Q: What does MACE-MPA-0 (machine-learned potential) give for the (110) surface plane of cubic NbW₂Mo (space group Fm3̄m) (6.7 Å film)?
A: The E_surf is 3.00 J m⁻².

Q: What does HSE give for the (0001) surface of Ti6Sn2O (space group P-3m1) (18.9 Å film) (remark: doubtful: it includes the strain energy of another functional's geometry)?
A: The E_surf is 2.05 J m⁻².